Computed values

crystal; space group; method; N(EF) with SOC [per eV per atom]; cohesive energy with SOC [eV atom⁻¹]
tetragonal YIr₂P₂; P4/nmm, #129; r²SCAN; 0.34; 5.81
cubic Nb₆RhIr; Pm-3, #200; r²SCAN; 0.57; 6.63